Calculated properties

Calculations on a neutral V_Te center in TaMoS3Te (space group P3m1) (24-atom supercell, referenced to the pure elements) with PBE+D3(BJ) yield a formation energy of 2.33 eV.
With RPBE, we obtain for a neutral V_S center in MnS (manganese sulfide) (space group R-3m) (Mn-rich limit, 28-atom supercell) (remark: doubtful: it includes the strain energy of another functional's geometry) a formation energy of 1.29 eV.
With PBE, we obtain for a neutral V_In center (next to 8 Ta) in Ta6In5 (space group P6_3/mmc) (Ta-rich limit, 44-atom supercell) a formation energy of 2.51 eV.
With SevenNet-l3i5+D3(BJ) (machine-learned potential), we obtain for a neutral Hg_Cd center (site 2 of 4) in Cd4Hg2S3Se3 (space group P3m1) (36-atom supercell, referenced to the pure elements) a formation energy of 0.83 eV.
With PBE, we obtain for a neutral V_S center in CuInSSe (space group R3m) (28-atom supercell, referenced to the pure elements) a formation energy of 0.95 eV.
With PET-OMat-S (machine-learned potential), we obtain for a neutral V_Ti center in tetragonal barium titanate (space group P4mm) (40-atom supercell, referenced to the pure elements) a formation energy of 13.61 eV.
Calculations on a neutral Sn-on-Te antisite in SnSb2S2Te2 (space group R-3m) (28-atom cell, from the pure elements) with r²SCAN+rVV10 (remark: doubtful: it includes the strain energy of another functional's geometry) yield a formation energy of -0.95 eV.
Calculations on a neutral V_Sr center (site 2 of 2) in Sr3ZrTi2O9 (space group P-3m1) (30-atom supercell, referenced to the pure elements) with PBE yield a formation energy of 8.46 eV.
Calculations on a neutral Cu_i center in HfPtSe4 (space group P-3m1) (24-atom supercell, referenced to the pure elements) with LDA (remark: doubtful: it includes the strain energy of another functional's geometry) yield a formation energy of 0.23 eV.
Calculations on a neutral V_Ca center in Ba2CaWO6 (barium calcium tungstate) (space group I4/m) (40-atom supercell, referenced to the pure elements) with PBEsol yield a formation energy of 9.42 eV.
With PBE, we obtain for a neutral V_Si center in tetragonal tungsten disilicide (space group I4/mmm) (Si-rich limit, 27-atom supercell) (remark: doubtful: it includes the strain energy of another functional's geometry) a formation energy of 2.32 eV.
With r2SCAN, we obtain for a neutral Ru_Th center in ThRu2 (space group I4_1/amd) (in-plane strain: +1% biaxial, plane: (001), cell size: 24 atoms, μ_Th at the Th-rich limit) a formation energy of 2.82 eV.
Calculations on a neutral V_Nb center in TaNbC (space group P3m1) (27-atom supercell, referenced to the pure elements) with LDA (remark: doubtful: it includes the strain energy of another functional's geometry) yield a formation energy of 5.60 eV.
With PBE+D3(BJ), we obtain for a neutral Cu_i center in tellurium-I (27-atom supercell, referenced to the pure elements) a formation energy of 1.07 eV.
With r2SCAN, we obtain for a neutral Tl_Rb center in RbTlTe (space group Pnma) (24-atom supercell, referenced to the pure elements) a formation energy of 1.55 eV.
With PBEsol, we obtain for a neutral S vacancy in TaSnS2 (space group P63/mmc) (32-atom cell, from the pure elements) a formation energy of 3.66 eV.